Formula, Symmetry, System, Functional, Remark, Result
UReB3, "P63/mmc, hexagonal", "point defect La(U), 1/6 substitution", LDA+SOC, -, electronic DOS in a window of about ±0.4 eV centered on the Fermi energy 0.543 states/eV per atom
Hg5S3Se2, "C2, monoclinic", -, DFT-PBEsol, -, polycrystalline shear modulus in the Voigt-Reuss-Hill approximation 15.11 GPa; isotropic Young's modulus in the Voigt–Reuss–Hill (VRH) scheme 41.61 GPa; Poisson's ratio (Hill) 0.377
TaPtS2Se2, P3m1, -, DFT (LDA), -, electronic DOS in a window of about ±0.4 eV centered on the Fermi energy 0.315 states/eV per atom
H4MnPO5F, "P-1, triclinic", "neutral point defect V(O) (site 2 of 5), calculated in a cell of 24 atoms", r²SCAN+rVV10, -, average outward relaxation of the first-neighbor shell around the defect -0.263 angstrom; largest host-atom relaxation distance 0.330 angstrom
CaLaCo4As4, "P4/mmm, tetragonal", -, DFT-PBEsol, -, formation energy per atom -0.7 eV per atom
La2AuGe, P21/m, "neutral Au-on-Ge antisite, 32-atom cell", HSE12s, -, electronic DOS in a window of about ±0.4 eV centered on the Fermi energy 0.804 states/eV per atom
Pb3Se2Te, P2/m, -, GW (G0W0 from r²SCAN), -, calculated widest band gap in the vicinity of the Fermi level 0.376 eV; calculated energy gap between occupied and unoccupied states 0.376 eV
MgAg4Al2, R-3m, "(0001) surface, 13.9 Å film", WC, doubtful: it includes the strain energy of another functional's geometry, surface energy γ 0.8 J m⁻²
W2Mo3S9Se, -, "N substituting for S (site 8 of 9) in a sheet, 11.1% N", DFT-PBEsol, -, calculated widest band gap in the vicinity of the Fermi level 0.510 eV; calculated energy gap between occupied and unoccupied states 0.000 eV
Pt2Si3, "P63/mmc, hexagonal", "point defect Ni(Si) (4-fold site), 1/18 substitution", MACE-MPA-0 (machine-learned potential), -, ΔE_sub 0.2 eV
Ga3Al2N2P3, "Cm, monoclinic", "(010) slab, t_film = 7.1 Å", HISS, -, ionization potential (IP) 6.2 eV
TbAgCu4, F-43m, "Li substituting for Ag, 1 in 4", DFT-r2SCAN, -, electronic DOS in a window of about ±0.4 eV centered on the Fermi energy 0.935 states/eV per atom; spin polarization ratio near the Fermi energy -51.25 %; net spin magnetisation per cell 24.74 μ_B; largest local spin magnetic moment μ_spin 6.039 μ_B
CoSeS, "P3m1, trigonal", "two-dimensional (2D) nanosheet, 3L", DFT-HSE06, doubtful, work function Φ 6.0 eV
Cr2GaC MAX phase, P63/mmc, "Sc substituting for Cr, 1 in 16", DFT-r2SCAN, doubtful, cell length a 2.918 angstrom; lattice constant c 12.69 angstrom; average distance from the dopant site to its 3 nearest neighbors 2.184 angstrom; lattice volume change on a per-atom basis 7.472 %
YMn6Ga2Sn4, "P6/mmm, hexagonal", "point defect Cd(Sn) (8-fold site), 1/12 substitution", SCAN+rVV10, -, electronic DOS in a window of about ±0.4 eV centered on the Fermi energy 0.628 states/eV per atom; spin polarization ratio near the Fermi energy -46.23 %; net spin magnetisation per cell 45.87 μ_B; largest local spin magnetic moment μ_spin 2.828 μ_B
Sr8Ca, "I4/mmm, tetragonal", "(001) slab, t_film = 11.8 Å", HISS, -, electronic DOS in a window of about ±0.2 eV centered on the Fermi energy 1.114 states/eV per atom
YSc2RhAl3Si2, "Amm2, orthorhombic", -, DFT (LDA), -, electronic DOS in a window of about ±0.4 eV centered on the Fermi energy 0.352 states/eV per atom
GdTlSe2, "R-3m, rhombohedral", "(11-20) slab, t_film = 8.3 Å", DFT-HSE06, -, calculated energy band gap 2.1 eV
Ti5Cu3, "P4/mmm, tetragonal", "neutral point defect V(Ti) (site 3 of 3), Cu-rich case, periodic cell with 32 atoms", DFT-PBEsol, -, formation energy 2.8 eV
W2MoS6, "Cm, monoclinic", "two-dimensional (2D) nanosheet, 1L", DFT (LDA), -, ionization potential (IP) 6.0 eV
Zr3Ga3Al, C2/m, "(100) surface, 9.7 Å film", PET-MAD-S 1.6 (machine-learned potential), -, surface energy γ 1.8 J m⁻²
IGZO, "R3m, rhombohedral", "point defect Fe(Ga), 1/7 substitution", r²SCAN+rVV10, -, net spin magnetisation per cell 5 μ_B; largest local spin magnetic moment μ_spin 3.946 μ_B
Ti4RhCo, "P4/mmm, tetragonal", "neutral point defect Rh(Co), calculated in a cell of 24 atoms", optPBE-vdW, -, electronic DOS in a window of about ±0.4 eV centered on the Fermi energy 0.804 states/eV per atom
Fe2RuB3, R32, -, rVV10, -, mean atomic volume 9 A^3/atom
RbLiSnCl6, P312, "(11-20) surface, 9.7 Å film", DFT-r2SCAN, -, calculated direct band gap 1.786 eV
strontium orthostannate, "P42/ncm, tetragonal", -, LAK, doubtful: it includes the strain energy of another functional's geometry, formation energy per atom -2.7 eV per atom
W2S3Te, "C2/m, monoclinic", "two-dimensional (2D) nanosheet, 1L", HISS, doubtful, electron affinity (EA) 4.2 eV
ZrCo2Zn, "P4/mmm, tetragonal", "neutral point defect Zr(Zn), calculated in a cell of 32 atoms", r²SCAN+rVV10, -, electronic DOS in a window of about ±0.4 eV centered on the Fermi energy 0.365 states/eV per atom
CaV2O5, P21/m, "Ag substituting for V, 1 in 8", DFT-PBEsol, -, ΔE_sub 4.7 eV
AgCuCdSiS4, "I-4, tetragonal", "point defect Cl(S), 1/16 substitution", DFT-HSE06, -, calculated widest band gap in the vicinity of the Fermi level 1.846 eV; calculated energy gap between occupied and unoccupied states 0.000 eV
HfZrNiGeSi, "Cm, monoclinic", -, SevenNet-l3i5 (machine-learned potential), -, "polycrystalline shear modulus in the Voigt-Reuss-Hill approximation 66.09 GPa; isotropic Young's modulus in the Voigt–Reuss–Hill (VRH) scheme 173.8 GPa; Γ-point frequency of the computational cell's topmost phonon branch 396.6 cm-1; energy of mixing ΔE_mix (reference states: Hf2NiGeSi and Zr2NiGeSi, both in space group C2/m) -1.522 meV atom⁻¹; Poisson's ratio (Hill) 0.315; v_L (polycrystal) 5.296 km/s"
Ca2Pd7GaP3, "I-4m2, tetragonal", "neutral point defect V(Pd) (site 3 of 4), calculated in a cell of 26 atoms", DFT-r2SCAN, -, electronic DOS in a window of about ±0.4 eV centered on the Fermi energy 0.369 states/eV per atom